Calculated properties

| crystal | symmetry | system | functional | remark | surface energy σ [J/m2] |
|---|---|---|---|---|---|
| β-gallium sesquioxide (100) | C2/m, #12 | film 6.0 angstroms in thickness | PBEsol | - | 0.6 |
| HfZrO4 | P21 | (100) surface, 15.1 Å film | PBEsol | - | 1.9 |
| NiAs-type chromium monoantimonide (11-20) | - | film 6.0 angstroms in thickness | revPBE | doubtful: it includes the strain energy of another functional's geometry | 1.0 |
| WMoSi4 (010) | Cmmm, #65 | film 7.8 angstroms in thickness | RPBE | doubtful: it includes the strain energy of another functional's geometry | 2.3 |
| orthorhombic TiNiSi (001) | - | film 13.9 angstroms in thickness | r²SCAN | - | 2.8 |
| vacancy-ordered double perovskite rubidium hexachlorotellurate(IV) | Fm-3m, #225 | (111) face, film 6.1 angstroms in thickness | SevenNet-l3i5 (machine-learned potential) | - | 0.0 |
| Ni2Cu5 (100) | C2/m, #12 | film 8.2 angstroms in thickness | r²SCAN | - | 2.0 |
| Ga3AlP2As2 (010) | Cm, #8 | film 9.8 angstroms in thickness | PBEsol | - | 0.8 |
| CaMgC4 (010) | Cm, #8 | film 7.4 angstroms in thickness | LAK | doubtful: it includes the strain energy of another functional's geometry | 0.5 |
| Pd2In3 (10-10) | P-3m1, #164 | film 8.0 angstroms in thickness | PET-MAD-S 1.6 (machine-learned potential) | - | 1.2 |
| emplectite CuBiS2 (100) | - | film 12.3 angstroms in thickness | PBEsol | - | 0.4 |
| fluorite-type Al2Cu (111) | Fm-3m, #225 | film 6.6 angstroms in thickness | LDA | doubtful: it includes the strain energy of another functional's geometry | 1.4 |